[r²SCAN] Rb6HgS4 (P63mc), Al_Hg, 1 out of 4: lattice constant a = 10.41 Å, unit-cell edge length c = 7.968 Å, average distance from the impurity site to the 4 nearest atoms = 2.303 Å, volumetric strain based on volume per atom = -0.294 %
[PBEsol] TaRu3Ge2, (101)-oriented film, approximately 11 Å thick, indexed in the unit cell of the ordered structure: lattice constant a = 2.994 Å, unit-cell parameter b = 9.906 Å, average nearest-neighbor distance ⟨dNN⟩ = 2.533 Å, thickness d from the bottommost to the topmost atom = 10.63 Å